Simulation summary

[DFT (r2SCAN)] BaAu2Sn2 in I4/mmm, No. 139: interband imaginary permittivity ε″ at 0.5 eV = 37, interband imaginary permittivity ε″ at 0.75 eV = 21, interband imaginary permittivity ε″ at 1 eV = 11, interband imaginary permittivity ε″ at 1.25 eV = 8.4, interband imaginary permittivity ε″ at 1.5 eV = 14, interband imaginary permittivity ε″ at 2 eV = 20